Computed values

When tetragonal Pt$_2$IrRh$_5$ in I4/mmm, No. 139 is calculated with DFT (r2SCAN), the ε″ (interband, 0.5 eV) is 244, the ε″ (interband, 0.75 eV) is 102, the ε″ (interband, 1 eV) is 66, the ε″ (interband, 1.25 eV) is 50, the ε″ (interband, 1.5 eV) is 42 and the ε″ (interband, 2 eV) is 29.
We ran DFT (r2SCAN) on Hf2Rh2Au in P4/mbm and found that its ε″ (interband, 0.5 eV) is 93, its ε″ (interband, 0.75 eV) is 54, its ε″ (interband, 1 eV) is 38, its ε″ (interband, 1.25 eV) is 29, its ε″ (interband, 1.5 eV) is 20 and its ε″ (interband, 2 eV) is 17.
When monoclinic Al$_3$CuCa$_3$ in C2/m, No. 12 is calculated with DFT (r2SCAN), the ε″ (interband, 3 eV) is 5.6 and the ε″ (interband, 5 eV) is 4.5.
When CaLaRu2Si4 in Pm is calculated with DFT (r2SCAN), the ε″ (interband, 0.5 eV) is 53, the ε″ (interband, 0.75 eV) is 33, the ε″ (interband, 1 eV) is 22, the ε″ (interband, 1.25 eV) is 16, the ε″ (interband, 1.5 eV) is 16 and the ε″ (interband, 2 eV) is 14.
We ran DFT (r2SCAN) on orthorhombic WTi$_2$Si$_6$ in C222, No. 21 and found that its ε″ (interband, 0.5 eV) is 41, its ε″ (interband, 0.75 eV) is 26, its ε″ (interband, 1 eV) is 21, its ε″ (interband, 1.25 eV) is 18, its ε″ (interband, 1.5 eV) is 17 and its ε″ (interband, 2 eV) is 14.
When monoclinic V$_6$CS$_2$ in C2/m, No. 12 is calculated with DFT (r2SCAN), the ε″ (interband, 3 eV) is 19 and the ε″ (interband, 5 eV) is 9.3.
We ran DFT (r2SCAN) on trigonal PdCo$_2$ in P-3m1, No. 164 and found that its ε″ (interband, 3 eV) is 11 and its ε″ (interband, 5 eV) is 4.6.
We ran DFT (r2SCAN) on tetragonal HgO and found that its ε″ (interband, 0.5 eV) is 0.38, its ε″ (interband, 0.75 eV) is 0.10, its ε″ (interband, 1 eV) is 0.04, its ε″ (interband, 1.25 eV) is 0.06, its ε″ (interband, 1.5 eV) is 2.7 and its ε″ (interband, 2 eV) is 6.0.
When trigonal V$_8$Nb$_3$Hf in P3m1, No. 156 is calculated with DFT (r2SCAN), the ε″ (interband, 3 eV) is 20 and the ε″ (interband, 5 eV) is 11.
When Ti2Mo2C3 in C2/m is calculated with DFT (r2SCAN), the ε″ (interband, 0.5 eV) is 38, the ε″ (interband, 0.75 eV) is 27, the ε″ (interband, 1 eV) is 26, the ε″ (interband, 1.25 eV) is 28, the ε″ (interband, 1.5 eV) is 29 and the ε″ (interband, 2 eV) is 23.
We ran r²SCAN+rVV10 on AuScTe2 in Amm2 and found that its ε″ (interband, 0.5 eV) is 5.5, its ε″ (interband, 0.75 eV) is 2.5, its ε″ (interband, 1 eV) is 3.6, its ε″ (interband, 1.25 eV) is 7.1, its ε″ (interband, 1.5 eV) is 14 and its ε″ (interband, 2 eV) is 14.
We ran DFT (r2SCAN) on monoclinic HfScY$_2$P$_4$ in P2/m, No. 10 and found that its ε″ (interband, 3 eV) is 12 and its ε″ (interband, 5 eV) is 9.6.